ScIrNiGe2 [I-4m2, tetragonal], same cell size and shape as ScCoNiGe2 / OFR2 / density of states within about 0.2 eV of the Fermi level: 0.616 states/eV per atom
Zr4Pt2NiPd [Pm, monoclinic] / r2SCAN / density of states within about 0.2 eV of the Fermi level: 0.705 states/eV per atom